Simulation summary

Calculations on AlInN2 (Pm) (Pm order with 44% unlike pairs) with PBE0@PBE yield a calculated energy gap of 3.54 eV. Measurements on Al0.5In0.5N (alloy, wurtzite, P63mc) find an optical gap of 2.56 eV (film, sputtered on sapphire, degenerate n-type 10^20-10^21 cm-3, Burstein-Moss shifted).